Simulation summary

Ca2MnSbO6 (P21/m, no. 11) by r²SCAN+U => bulk modulus 152 GPa
La2CuFeO6 (C2/m, no. 12) by r²SCAN+U => zz component of the La electric-field-gradient tensor in its principal axis system -9.20 ×10²¹ V/m², EFG asymmetry parameter η at the La site 0.74, absolute value of the nuclear quadrupole coupling constant of lanthanum 45.8 MHz, highest ν_NQR(La) 9.24 MHz, zz component of the Cu electric-field-gradient tensor in its principal axis system 0.66 ×10²¹ V/m², EFG asymmetry parameter η at the Cu site 0.25